Calculated properties

At the DFT (PBEsol) level, an arsenic-for-silicon substitution (next to 6 Pd and 3 Sc) in ScHfPd₄Si₂ [Amm2] (sublattice concentration 1/8) shows a DOS within ~0.4 eV of EF of 0.472 states/eV per atom.
At the r2SCANh level, ordered In₀.₆Al₀.₄N [I4̄m2] shows a theoretical widest band gap in the vicinity of the Fermi level of 1.689 eV and a theoretical occupied-unoccupied gap of 1.689 eV. In the lab, In0.6Al0.4N (alloy, P63mc) shows an optical gap of 2.3 eV (film, 298 K, apparent gap, high residual carrier concentration, optical transmittance).